DFT results

| Crystal | Case | Functional | Remark | Result |
|---|---|---|---|---|
| (2×1)-reconstructed Si(100) with each dimer capped by one NH2 and one H (NH2 groups all on the same side of the row) | reaction [C4H9S]* + HfCl4 → Cl* + [C4H9S]HfCl3 at a full inhibitor layer of butanethiol (bound by BuSH + NH2* → C4H9S* + NH3; 3.4 per nm²), slab cell with a surface area of 1.18 nm² | r²SCAN+rVV10 | an unconfirmed saddle | interatomic distance between the reacting hafnium and sulfur atoms at the transition state 2.52 Å; interatomic distance between the reacting chlorine and silicon atoms at the transition state 2.24 Å; interatomic distance between the reacting hafnium and chlorine atoms at the transition state 2.63 Å; interatomic distance between the reacting sulfur and silicon atoms at the transition state 3.12 Å |
| bare W(110) | tris(cyclopentadienyl)lanthanum adsorbed on a full inhibitor layer of aniline (bound by aniline → C6H6N* + ½ H2; 2.7 per nm²), 1.48 nm² cell | optB88-vdW//r²SCAN+rVV10 | not checked against measurements | molecular adsorption energy, E(surface + molecule) − E(surface) − E(molecule) -1.34 eV |
| clean Ru(0001) surface | reaction Hf(MeCp)2Me2 → C14H19Hf* + H* (by C-H scission; Hf(MeCp)2Me2 = dimethylbis(methylcyclopentadienyl)hafnium), in-plane cell area 1.57 nm², pressure of the gas 10 Pa | transition-state theory on optB88-vdW//r²SCAN+rVV10 | r2SCAN+rVV10 missed its lab check on sticking probabilities; a higher saddle may lie on the way; a lower path may exist; with estimated vibrations | log kb (base 10, backward reaction, s⁻¹) at 250 °C 7.9; decadic logarithm of the reaction probability per incident molecule at 250 °C 0.0 |
| clean TiN (100) facet | reaction MoCl5 → MoCl4* + Cl* at a full inhibitor layer of phenylphosphonic acid (bound by PhPO3H2 → PC6H6O3* + ½ H2; 4.5 per nm²), less one molecule per cell,, in-plane cell area 1.78 nm², pressure of the gas 10 Pa | transition-state theory on optB88-vdW//r²SCAN+rVV10 | not checked against measurements; each molecule is taken to wait as the bound ion; from a constrained structure, not a true saddle; the adsorbed precursor is ionized, so this holds only at about one per cell; the top may be a constrained point on the way into the layer; with estimated vibrations | Ea(from adsorbed state, 400 °C) in the Arrhenius rate law 0.74 eV; log10(k/s⁻¹) from the adsorbed state at 400 °C 6.7; log10 of the forward turnover frequency in s⁻¹ at 400 °C, neglecting the reverse reaction 4.1 |
| bare Cu(111) | reaction HfCl4 → HfCl3* + Cl* at a full inhibitor layer of isopropanol (bound by iPrOH → C3H7O* + ½ H2; 3.4 per nm²), 1.48 nm² cell | r²SCAN+rVV10 | not checked against measurements; includes a rearrangement of the surface; the inhibitors move aside, over an unknown barrier; the top may be a constrained point on the way into the layer | transition-state energy relative to the separated reactants -0.23 eV; inhibitor-induced shift in transition-state energy (inhibited minus uninhibited surface, each at its best site) 0.88 eV |
| amorphous SiO2 with 4.1 OH per nm² | reaction C4H7O2* + H2O → nPrCOOH + OH* at a full inhibitor layer of butanoic acid (bound by nPrCOOH + OH* → C4H7O2* + H2O; 3.4 per nm²), 1.45 nm² cell, gas at 10 Pa | transition-state theory on ωB97M-V//r²SCAN+rVV10 | r2SCAN+rVV10 missed its lab check on layers' densities and losses; a higher saddle may lie on the way; one patch of a glass that a learned potential made; the slab has a lower form | Ea(from adsorbed state, 250 °C) in the Arrhenius rate law 0.94 eV; log10(k/s⁻¹) from the adsorbed state at 250 °C 3.0; log kb (base 10, backward reaction, s⁻¹) at 250 °C 2.2; decadic logarithm of the reaction probability per incident molecule at 250 °C -9.2 |
| amorphous MoO3 with 4.1 OH per nm² (a model of molybdenum's native oxide) | reaction O-[C4H12NSi]* + HfCl4 → O-HfCl3* + [C4H12NSi]Cl at a full inhibitor layer of bis(dimethylamino)dimethylsilane (bound by SiMe2(NMe2)2 + H* → SiC4H12N* + C2H7N; 2.0 per nm²), less one molecule per cell,, 1.46 nm² cell, gas at 10 Pa | transition-state theory on rev-vdW-DF2//r²SCAN+rVV10 | not checked against measurements; a surface atom is drawn up, over an unknown barrier; from a constrained structure, not a true saddle; one patch of a glass that a learned potential made; the reference layer relaxed to a lower form; with estimated vibrations | log10(k/s⁻¹) from the adsorbed state at 250 °C -4.0 |
| amorphous HfO2 with 6.7 OH per nm² | reaction O-H* + HfCl4 → O-HfCl3* + HCl at a full inhibitor layer of octylphosphonic acid (bound by OctPO3H2 + OH* → PC8H17O3* + H* + H2O; 5.0 per nm²), 1.19 nm² cell | r²SCAN+rVV10 | not checked against measurements; a surface atom is drawn up, over an unknown barrier; from a constrained structure, not a true saddle; one patch of a glass that a learned potential made; the reference layer relaxed to a lower form | transition-state energy relative to the separated reactants 4.94 eV; activation barrier from the adsorbed state 5.30 eV; inhibitor-induced shift in transition-state energy (inhibited minus uninhibited surface, each at its best site) 6.58 eV |